DFT results

* (10-10) hexagonal UIrAl surface (P-62m), 17.7 Å slab: r2SCAN (remark: doubtful) electron work function 3.1 eV
* (11-20) WC-type HfS surface (P-6m2), 8.4 Å slab: HSE06 electron work function 3.6 eV
* (010) monoclinic PdAg4Sn surface (C2/m), 6.4 Å slab: r2SCAN electron work function 4.3 eV
* Au2Cu3Al2, (001) film, about 13 Å thick (on the ordered crystal's own axes), with Ga for the outermost Al: HSE06 electron work function 4.3 eV
* HoTiGe (P4/nmm), (100) surface, 4.0 Å film: r2SCAN electron work function 3.1 eV
* TiNb, (110)-oriented film, ≈10 Å thick, Nb → Ga substitution at the outermost Nb sites: OFR2 electron work function 4.1 eV
* Mg3Ir2PdIn3, (10-10)-oriented film, thickness ≈ 13 Å, indices referred to the ordered cell: LDA electron work function 4.1 eV
* (100) tetragonal Sc2HfGe2 surface (P4/mbm), 14.2 Å slab: r²SCAN+SOC electron work function 3.6 eV